formula & system & functional & remark & E(+2/+1) − E_V, with E_V of amorphous InGaZnO4 [eV] \\
\hline
an O vacancy with added Cl near the interface of amorphous HfO2 on amorphous InGaZnO4 & 5.7 Å into the amorphous HfO2 from interface 1 & HISS & one site in one model; a metastable level in HSE06; the defect moves or rebonds away from this site; includes a wider rearrangement of the stack; the same calculation in HSE06 missed its lab check & 1.75 \\